Calculated properties

Q: What does r2SCAN+rVV10 give for Na2B14P2O5N14H2 [No. 2]?
A: The density is 2.22 g/cm^3 and the E_coh is 6.23 eV atom⁻¹.

Q: What does r2SCAN+rVV10 give for ordered Cd0.8Zn0.2S [No. 82]?
A: The density is 4.72 g/cm^3, the formation energy with respect to competing phases is 6 meV/atom and the E_coh is 3.06 eV atom⁻¹.

Experimentally, Nb3Ge (Pm-3n) has a density of 8.47 g/cm³ (β-W type, X-ray density).
Task: estimate the DFT (r2SCAN) result for A15 Nb3Ge.
Answer: density 8.56 g/cm^3, formation energy with respect to competing phases 50 meV/atom, E_coh 6.13 eV atom⁻¹ and N(EF) 1.34 per eV per atom

Task: estimate the r2SCAN+rVV10 result for Hg8Mo3O13 [P2/c].
Answer: density 8.74 g/cm^3, formation energy with respect to competing phases 28 meV/atom and E_coh 3.78 eV atom⁻¹

Task: estimate the DFT (r2SCAN) result for Li2CuTaTe4 [No. 111].
Answer: density 4.91 g/cm^3, formation energy with respect to competing phases 27 meV/atom and E_coh 3.65 eV atom⁻¹

Q: What does r2SCAN+rVV10 give for MgAl2S4 [No. 166]?
A: The density is 2.39 g/cm^3, the formation energy with respect to competing phases is 38 meV/atom and the E_coh is 4.46 eV atom⁻¹.

Task: estimate the r2SCAN+rVV10 result for Si3C2 [I41/amd].
Answer: density 3.06 g/cm^3, formation energy with respect to competing phases 266 meV/atom, E_coh 5.97 eV atom⁻¹ and N(EF) 0.16 per eV per atom

Task: estimate the DFT (r2SCAN) result for Na2CaMg3Al2S8 [No. 1].
Answer: density 2.06 g/cm^3, formation energy with respect to competing phases 53 meV/atom and E_coh 4.10 eV atom⁻¹

In the lab, PbMoO4 (phase not stated) shows a density of 6950 kg/m³ (single crystal, tetragonal 4/m).
Q: What does DFT (r2SCAN) give for PbMoO4 [I41/amd]?
A: The density is 5.93 g/cm^3, the formation energy with respect to competing phases is 43 meV/atom and the E_coh is 5.23 eV atom⁻¹.

Task: estimate the r2SCAN+U result for double perovskite Bi2FeCrO6.
Answer: density 8.42 g/cm^3 and formation energy with respect to competing phases 20 meV/atom

Q: What does DFT (r2SCAN) give for Tl2TiTa2WO11 [No. 15]?
A: The density is 9.35 g/cm^3, the formation energy with respect to competing phases is 50 meV/atom and the E_coh is 6.33 eV atom⁻¹.

Task: estimate the DFT (r2SCAN) result for Li3BaYCd2Sb4 [P3m1].
Answer: density 5.39 g/cm^3, formation energy with respect to competing phases 52 meV/atom and E_coh 2.91 eV atom⁻¹

Task: estimate the optB86b-vdW result for RePt2 [No. 164].
Answer: density 21.17 g/cm^3, formation energy with respect to competing phases 87 meV/atom and N(EF) 0.96 per eV per atom

Task: estimate the DFT (PBEsol) result for Ag4Sn3 [No. 166].
Answer: density 9.16 g/cm^3, formation energy with respect to competing phases 86 meV/atom and N(EF) 0.34 per eV per atom

Q: What does optB86b-vdW give for Pt3Zn2Ga [P4/mmm]?
A: The density is 15.00 g/cm^3, the formation energy with respect to competing phases is 39 meV/atom and the N(EF) is 0.22 per eV per atom.

Q: What does DFT (PBEsol) give for CoScTe [No. 216]?
A: The density is 7.22 g/cm^3 and the formation energy with respect to competing phases is -16 meV/atom.

Task: estimate the DFT (r2SCAN) result for NaBiW2O8 [No. 2].
Answer: density 7.51 g/cm^3, formation energy with respect to competing phases 15 meV/atom and E_coh 5.65 eV atom⁻¹

Task: estimate the DFT (r2SCAN) result for LuV(BO3)2 [No. 148].
Answer: density 5.66 g/cm^3, formation energy with respect to competing phases 17 meV/atom and E_coh 6.81 eV atom⁻¹

Task: estimate the DFT (PBEsol) result for LiScRhSb [No. 216].
Answer: density 7.15 g/cm^3 and formation energy with respect to competing phases -29 meV/atom

Q: What does r2SCAN+U give for Rb14Cu12O13 [No. 221]?
A: The density is 4.31 g/cm^3.

Q: What does r2SCAN+rVV10 give for Zn2AsN3 [No. 36]?
A: The density is 6.02 g/cm^3 and the E_coh is 3.62 eV atom⁻¹.

Task: estimate the r2SCAN+rVV10 result for InGa2P3 [No. 119].
Answer: density 4.41 g/cm^3, formation energy with respect to competing phases 24 meV/atom and E_coh 3.66 eV atom⁻¹

Q: What does r2SCAN+rVV10 give for K5InSe4 [No. 11]?
A: The density is 3.14 g/cm^3, the formation energy with respect to competing phases is 28 meV/atom and the E_coh is 3.06 eV atom⁻¹.

Task: estimate the vdW-DF-cx result for W3N2 [No. 166].
Answer: density 17.16 g/cm^3, formation energy with respect to competing phases 61 meV/atom and N(EF) 0.50 per eV per atom

Q: What does r2SCAN+U give for Pb2CrOsO6 [No. 148]?
A: The density is 10.26 g/cm^3 and the formation energy with respect to competing phases is 56 meV/atom.

Task: estimate the DFT (PBEsol) result for Ca3Ta2N4 [P-3m1].
Answer: density 7.17 g/cm^3, formation energy with respect to competing phases 44 meV/atom and N(EF) 0.43 per eV per atom

Task: estimate the DFT (r2SCAN) result for Zn2PdO3 [P-4m2].
Answer: density 6.54 g/cm^3, formation energy with respect to competing phases 27 meV/atom and E_coh 3.85 eV atom⁻¹

Q: What does DFT (r2SCAN) give for Sr3Sc2Si3O12 [No. 230]?
A: The density is 4.23 g/cm^3, the formation energy with respect to competing phases is 4 meV/atom and the E_coh is 6.49 eV atom⁻¹.

Q: What does DFT (PBEsol) give for W2Re4CN [No. 187]?
A: The density is 19.03 g/cm^3, the formation energy with respect to competing phases is 14 meV/atom and the N(EF) is 0.43 per eV per atom.

Q: What does DFT (r2SCAN) give for Ti2MoC3 [No. 194]?
A: The density is 6.24 g/cm^3, the formation energy with respect to competing phases is -16 meV/atom, the E_coh is 7.07 eV atom⁻¹ and the N(EF) is 0.03 per eV per atom.

Task: estimate the DFT (r2SCAN) result for PdIBr [I-4].
Answer: density 5.65 g/cm^3, formation energy with respect to competing phases 22 meV/atom and E_coh 2.57 eV atom⁻¹

Q: What does r2SCAN+rVV10 give for LiBaSb [P63/mmc]?
A: The density is 4.65 g/cm^3, the formation energy with respect to competing phases is -70 meV/atom and the E_coh is 3.35 eV atom⁻¹.